Computed values

At the PBE0-D3(BJ)/SMD//B3LYP-D4 level, the H2O2-induced oxidation in water of the Ge–Si linkage in a Ge(SiH3)(OH)2–SiH3 cluster representing SiGe (1 explicit waters beyond the reactants, c(etchant) = 1 mol/L, multistep oxidation) (remark: this method missed its lab check; ωB97M-V's barriers for Ge and SiGe are far above those from measured etch rates) shows a largest free energy barrier at 25 °C measured from the reactants or any preceding minimum of 89.1 kJ/mol and a common logarithm of the transition-state theory (TST) rate per bond per second in 1 molar etchant at 25 °C of -2.8.

At the one-shot HSE06 on r²SCAN+rVV10 orbitals and geometries level, a freestanding Hf0.5Zr0.5O2 membrane with (001) faces and 6 cation layers, derived from the antipolar orthorhombic Pbca polymorph (indexed on a 10.0 × 5.2 × 5.1 Å cell, Hf and Zr in alternate planes, bare, doped with 2 N for O and 1 O vacancy per 53 Å² cell, dopants in the second cation layer) (remark: the same calculation in r2SCAN+rVV10 missed its lab check; includes a lasting rearrangement of the host; includes a move of the O vacancy to the surface; the doped film is only metastable with the dopants in the middle; includes a lasting rearrangement of the host with the dopants in the middle; includes a rearrangement of a face with the dopants in the middle) shows a dopant segregation energy with respect to the film centre (negative if favourable) of -0.309 eV per N.

At the RPBE//r²SCAN+rVV10 level, the reaction MoCl4* → MoCl3* + Cl* (further dissociation; following MoCl5 → MoCl4* + Cl*; the grafted Mo is bonded to three Rh of the surface) on Rh(111) surface, no adsorbates or surface termination groups (0.99 nm² simulation cell) (remark: not checked against measurements; its electronic state is in doubt; r2SCAN+rVV10's magnetism here may be an artefact) shows an energy barrier of 0.25 eV and an energy barrier of the reverse step of 0.03 eV.

At the PW6B95-D3(BJ)//ωB97X-D3(BJ) level, the gas-phase protolysis SiBr(NH2)3 + NH3 → Si(NH2)4 + HBr shows a ΔHr(T = 298 K) of 37.5 kJ/mol.

According to PBEsol ΔSCF on r²SCAN geometries, Al on Si's site next to B on Si's site in 4H-SiC (P63mc) (4H polytype, charge 0, on the Si site with 4 C at 1.88 to 1.89 Å and the Si site with 4 C at 1.89 to 1.90 Å, atom: B with 3 C at 1.60 to 1.66 Å, part of the defect) (remark: such values missed their lab check, which had only other elements; less sure, as charge may have moved towards the hole) has a B 1s XPS chemical shift vs. B on the Si site (q = -1) of 0.52 eV.

According to DFT-r2SCAN, GaAlAs2 (P-4m2) with Cd on 12.5% of the Ga sites (1.4×10²¹ cm⁻³) (ordered alloy, periodic array of neutral dopants, at the undoped r2SCAN lattice, no spin-orbit coupling) (remark: not checked against measurements) has a distance of EF below the VB edge (undoped host, equal number of holes, jellium countercharge) of 0.285 eV.

According to ωB97M-V//ωB97X-D3(BJ), the gas-phase reaction MoOCl4 + C6H5OH → Mo(OC6H5)(OH)Cl4 (second reactant: a molecular model of a phenolic hydroxyl; surface modeled: an oxidised carbon mask, or a resist) (remark: not checked against measurements) has a ΔHr(T = 298 K) of 34.0 kJ/mol, a ΔGr at 1 bar and 100 °C of 97.2 kJ/mol, a ΔGr at 1 bar and 200 °C of 115.3 kJ/mol, a ΔGr at 1 bar and 300 °C of 133.3 kJ/mol and a ΔGr at 1 bar and 400 °C of 151.2 kJ/mol.

At the ωB97M-V/SMD//B3LYP-D4 level, the aqueous cleavage of the Si-H bond of Si(OH)3-H by acid hydrolysis with H3O⁺ (3 further explicit waters, etchant at 1 mol/L, associative path) (remark: this method missed its lab check; in ωB97M-V/SMD it lies below a neighboring minimum, so is no barrier from that side; probably too high, as the hydronium must stay beside the bond) shows a relative Gibbs energy of TS1 (Si-O bond forming and H transfer, 25 °C, separated reactants taken as zero) of 61.4 kJ/mol.

At the HSE06 on r²SCAN geometries level, substitutional S on the Sb site at the Al-core 30° Shockley partial in AlSb (F-43m) (Burgers vector 1/6⟨112⟩, line along ⟨110⟩, glide plane (111), core structure: glide set, with its core atoms paired along the line, one defect per 17.5 Å of line) (remark: the same calculation in r2SCAN missed its lab check in Si; includes the potential of a charged line, which depends on the cell) shows a dislocation binding energy of the defect with charge +1, positive if attractive of 0.61 eV.

At the rev-vdW-DF2 level, the Si2Cl6/NiSi(111) adsorption system (Ni/Si-terminated, 7.8 Ni/nm² preadsorbed) (periodic surface cell of 1.16 square nanometres) (remark: this method missed its lab check on clean surfaces; an adsorbed state may be short-lived; it binds differently on the clean surface) shows a change in adsorption energy relative to the clean surface (positive = weaker binding) of -0.58 eV.

According to HSE06 on r²SCAN geometries, an O atom (bonded to 2 In and 2 Zn; 3.39 Å from the defect) at an O vacancy (charge +2; the missing O was bonded to 2 In and 2 Zn; nearest metals In at 2.4 Å, In at 2.5 Å, Zn at 2.6 Å, Zn at 2.6 Å and Zn at 3.4 Å) in a-InZnO (In:Zn = 1:5) (remark: such values missed their lab check; a learned potential made the glass) has a C_Q (e²qQ/h) of ¹⁷O of 4.32 MHz.

According to PBEsol on r²SCAN geometries, one impact of a neutral 80 eV Ar atom on C(0001) (graphite) (θi = 0°, aim point 0.1 Å off the centre of the largest gap between the top atoms, impact parameters 1.32 Å and 1.36 Å to two C atoms at the top, T = 0 K, at the instant of maximum force on the projectile) (remark: not checked against measurements; one trajectory, not a mean) has a potential energy relative to the slab at rest and the projectile at infinity of 26.57 eV.